Computed values

C18H10I2N2 (space group P21/c) was studied in SCAN, where its hole conductivity effective mass (directional harmonic mean) equals 2.448 m_0.
Within MACE-MPA-0 (machine-learned potential), DyCu2Pb (space group Fm-3m) is found to have a speed of sound (longitudinal, polycrystalline) of 3.054 km/s, an isotropic aggregate V<sub>S</sub> of 1.440 km/s and a Debye temperature derived from elastic moduli of 179.2 K.
Within HSE06 hybrid DFT, BaHg<sub>2</sub>P<sub>2</sub>Sr (space group P-3m1) is found to have a calculated band gap of 0.00 eV.
Ba2PtCoSb2 (space group P-6m2) was studied in MACE-MPA-0 (machine-learned potential), where its softest optical mode frequency at q = 0 (negative if unstable) equals 34.80 1/cm.
Within r²SCAN+rVV10, GeInTe<sub>3</sub> (space group P-31m) ((0001) biaxial strain, ε = +1%) is found to have a volume per atom of 32.4 Å3/atom.
Al<sub>2</sub>CoZn (space group Cmcm) was studied in DFT (PBEsol), where its net magnetic moment μ equals 0.06 μB per atom.
Na4MgSi2Se6 (space group C2) (-3% uniaxial strain along [100]) was studied in DFT (PBEsol), where its calculated smallest valence-to-conduction band gap at the same k-point equals 2.696 eV. In the lab, unstrained Na4MgSi2Se6 (monoclinic, C2) shows a band gap of 2.85 eV.
AuSb<sub>2</sub>U (space group P4/nmm) ((001) biaxial strain, ε = +1%) was studied in HSE06 hybrid DFT (remark: doubtful: the result may have an error that comes from the set-up or the analysis), where its largest local magnetic moment (spin contribution) equals 2.265 μ_B.
As<sub>2</sub>Ta (space group C2/m) (sheared by +2.25% between the [010] and [001] axes) was studied in r2SCAN meta-GGA, where its average nearest-neighbor distance equals 2.596 Å, its distance from arsenic to the closest atom in its first coordination shell equals 2.432 Å and its longest As bond length in the first coordination shell equals 2.902 Å.
AuCu<sub>5</sub> (space group Pmmn) (-0.75% strain applied along the [001] axis) was studied in DFT (PBEsol), where its density of states within about 0.4 eV of the Fermi energy equals 0.303 states/eV per atom, its strain energy E<sub>s</sub> equals 0.419 meV/atom and its stress along the uniaxial loading direction (positive for tension) equals -1.333 GPa.
SrRhIrGe2 (space group I-4m2) (+1% biaxial strain in the (110) plane) was studied in LAK, where its density of states within about 0.2 eV of the Fermi energy equals 0.249 states/eV per atom, its strain energy E<sub>s</sub> equals 2.176 meV/atom and its average in-plane normal stress (+ tensile, − compressive) equals 1.828 GPa.
Within r2SCAN meta-GGA, Y6In3O2 (space group I4/mmm) (+0.8% biaxial strain in the (001) plane) is found to have a cell parameter a of 4.724 Å, a lattice constant c of 24.48 Å, a volumetric mass density of 5.531 g cm⁻³, an average nearest-neighbor distance of 2.578 Å, a distance from indium to the closest atom in its first coordination shell of 3.140 Å and a longest In bond length in the first coordination shell of 3.806 Å.
Al<sub>2</sub>C<sub>2</sub>Cr<sub>3</sub>Hf (space group P3m1) was studied in DFT (PBEsol), where its bulk modulus B<sub>0</sub> equals 179 GPa.
Within DFT (PBEsol), MgO<sub>4</sub>Sr (space group C2) ((100) biaxial strain, ε<sub>∥</sub> = +1.5%, ε<sub>⊥</sub> = 0) is found to have a hole conductivity effective mass (directional harmonic mean) of 1.809 m_0, a median optical excitation energy of 9.328 eV, a strain energy E<sub>s</sub> of 3.417 meV/atom and an average in-plane normal stress (+ tensile, − compressive) of 3.387 GPa.
Er1 O8 Rb3 V2 (space group P$\bar{3}$m1, No. 164) (+2.4% (11$\bar{2}$0) biaxial strain, out-of-plane dimension fixed) was studied in r2SCAN meta-GGA (remark: not the ground state), where its net magnetic moment μ equals 0.21 μB per atom.
B<sub>4</sub>Mg (space group Pnma) ((001) biaxial strain, ε = +3.6%) was studied in DFT (PBEsol), where its strain energy E<sub>s</sub> equals 20.50 meV/atom and its average in-plane normal stress (+ tensile, − compressive) equals 10.05 GPa.